According to learned potential, on a structure that it relaxed and DFT didn't, the (001) surface of Au2Cu9Pd2Sb2Zn3 (space group I4/mmm) (slab: large) has a machine-learning force field (MLFF) adsorption energy ΔE_ads of S at a geometry relaxed only with the MLFF of 0.25 eV.